DFT results

| formula | symmetry | system | functional | r2SCAN energy change on adsorption of H₂ without dissociation [eV] |
|---|---|---|---|---|
| CaPdIn2 | Cmcm | (010) surface | DFT (r2SCAN) | -0.08 |
| monoclinic Sc₃AsTe₂ (101̄) | C2/m | - | DFT (r2SCAN) | -0.19 |
| rhombohedral Zr₆AlO (32̄1̄2) | R3̄ | - | DFT (r2SCAN) | -0.46 |
| monoclinic PbTiO₄ (010) | P2/c | - | DFT (r2SCAN) | -0.09 |
| orthorhombic NbRhP (210) | Pnma | - | DFT (r2SCAN) | -0.39 |
| hexagonal Zr₇Co₃ (101̄0) | P6₃mc | - | DFT (r2SCAN) | -0.31 |
| monoclinic CsCr₅S₈ (201̄) | C2/m | - | DFT (r2SCAN) | -0.12 |
| monoclinic Ag₂HgSnSe₃S (010) | Cm | - | DFT (r2SCAN) | -0.06 |